DFT results

Q: What does AM05 give for an orthorhombic Mo1 W6(100) slab in Fmmm (slab thickness = 7.9 Å)?
A: The density of states N(E) averaged over approximately E_F ± 0.2 eV is 0.865 states/eV per atom.

Task: estimate the PBEsol result for MgCd4S3Te2 in I-4m2.
Answer: formation energy per atom -0.60 eV/atom

Task: estimate the HSE06 result for the point defect Cd(Ga) in tetragonal ordered CaIn0.5Ga0.5N in P4mm (1 out of 4) (remark: doubtful).
Answer: density of states N(E) averaged over approximately E_F ± 0.4 eV 0.146 states/eV per atom

Task: estimate the r2SCAN result for a tetragonal Hf1 Pd1 Ta1 Ti1(110) slab in P4mm (slab thickness = 11.4 Å).
Answer: work function φ 4.13 eV

Task: estimate the r2SCAN result for a neutral Mg-on-Rh antisite in Mg2RhAu in P4/mmm (32-atom cell).
Answer: average outward relaxation of the first-neighbor shell around the defect 0.047 Å and maximum change in position of a host atom 0.117 Å

Task: estimate the optB88-vdW result for a tetragonal Ir4 Mg1 Sc5(110) slab in P4/mmm (slab thickness = 8.9 Å) (remark: doubtful: it includes the strain energy of another functional's geometry).
Answer: surface energy 1.69 J/m2

Q: What does LDA give for a cubic In3 Sn1(111) slab in Pm-3m (slab thickness = 13.6 Å)?
A: The work function φ is 4.19 eV.

Q: What does SCAN give for the neutral point defect v(Mo) in hexagonal Mo1 S4 Ta1 in P-6m2 (pure-element reservoirs, 24-atom supercell) (remark: doubtful: it includes the strain energy of another functional's geometry)?
A: The defect formation enthalpy ΔH_f is 6.88 eV.

Q: What does PBEsol give for a cubic Fe2 Rh1 Ti1(110) slab in F-43m (slab thickness = 4.2 Å) (remark: doubtful)?
A: The magnetic moment per atom is 1.07 Bohr magnetons per atom.

Task: estimate the HSE06 result for rhombohedral Ag1 Ca1 F3 in R3c.
Answer: formation energy per atom -2.84 eV/atom

Q: What does LDA give for the point defect Sb(Se) (site 2 of 2) in rhombohedral ordered MoS0.5SeTe0.5 in R3m (1 out of 8)?
A: The calculated largest eigenvalue gap in the neighborhood of the Fermi level is 0.250 eV and the calculated gap between the highest occupied and lowest unoccupied levels is 0.000 eV.

Task: estimate the PBEsol result for a monoclinic Ag1 Fe1 Y3(010) slab in P2_1/m (slab thickness = 3.8 Å).
Answer: density of states N(E) averaged over approximately E_F ± 0.2 eV 0.828 states/eV per atom

Task: estimate the HSE06 result for the (101) surface of Ca3W2N6 in I4/mmm (11.4 Å film).
Answer: calculated smallest valence-to-conduction band gap at the same k-point 1.298 eV

Q: What does GAM give for the point defect C(N) in rhombohedral N1 Ti1 Zr3 in R-3m (1 out of 7)?
A: The ΔE_sub is 2.18 eV.

Q: What does HSE06 give for an orthorhombic Nb2 O8 Ta1 V1(010) slab in Imm2 (slab thickness = 10.2 Å) (remark: not the ground state)?
A: The magnetic moment per atom is 0.22 Bohr magnetons per atom.

Q: What does rMS-RPBEl give for tetragonal Au1 Hf1 in P4/nmm (remark: doubtful: it includes the strain energy of another functional's geometry)?
A: The formation energy per atom is -0.62 eV/atom.

Q: What does TM give for an orthorhombic Ba1 Ni2 Si1(100) slab in Pmmn (slab thickness = 10.0 Å)?
A: The density of states N(E) averaged over approximately E_F ± 0.2 eV is 0.623 states/eV per atom.

Q: What does PBEsol give for a sheet of NbPtS2Se2 in Pm (2 layers) (remark: doubtful)?
A: The work function φ is 5.09 eV.

Task: estimate the r2SCAN result for the (10-10) surface of ScAgSn in P63mc (7.9 Å film).
Answer: calculated E_gap 0.00 eV

Q: What does r²SCAN+SOC give for the neutral point defect v(Al) (next to 8 Al, 2 Rh and 2 Ti) in orthorhombic Al8 Rh2 Ti1 in Immm (pure-element reservoirs, 33-atom supercell) (remark: doubtful: it includes the strain energy of another functional's geometry)?
A: The defect formation enthalpy ΔH_f is 1.81 eV.

Task: estimate the SOGGA result for the (110) surface of Sr4ZnIn3 in P4/mmm (8.3 Å film).
Answer: work function φ 3.05 eV

Q: What does rVV10 give for hexagonal Bi2 Ge3 O9 in P6_3/m?
A: The formation energy per atom is -1.62 eV/atom.

Task: estimate the SCAN+rVV10 result for a cubic P1 Pd1 Ru1(110) slab in F-43m (slab thickness = 5.9 Å).
Answer: density of states N(E) averaged over approximately E_F ± 0.2 eV 0.675 states/eV per atom

Task: estimate the HISS result for an orthorhombic Al1 B1 In1 P3(100) slab in Pmn2_1 (slab thickness = 11.1 Å).
Answer: ionisation energy 5.98 eV